With CCSD(T)//ωB97X-D3(BJ), we obtain for SnCl(OH)2⁺ formation from gas-phase SnCl2(OH)2 (e⁻ + SnCl2(OH)2 → SnCl(OH)2⁺ + Cl + 2e⁻) (remark: not checked against measurements) an E_th (thermochemical, 0 K) of 11.96 eV.
Calculations on the gas-phase ion-pair formation e⁻ + InHI → InH⁺ + I⁻ + e⁻ with r2SCAN-D4//ωB97X-D3(BJ) (remark: not checked against measurements) yield an E_th (thermochemical, 0 K) of 6.72 eV.
Calculations on the NH2⁺ + Nb(NH2) + 2e⁻ fragmentation channel of gas-phase Nb(NH2)2 under electron impact with CCSD(T)//ωB97X-D3(BJ) (remark: not checked against measurements) yield an E_th (thermochemical, 0 K) of 15.21 eV.
With PBE0-D3(BJ)//ωB97X-D3(BJ), we obtain for the process e⁻ + CF3CH2OH → CF3CH2 + OH⁻ (dissociative attachment, gas phase) (parent molecule: 2,2,2-trifluoroethanol) (remark: not checked against measurements) an E_th (thermochemical, 0 K) of 2.33 eV.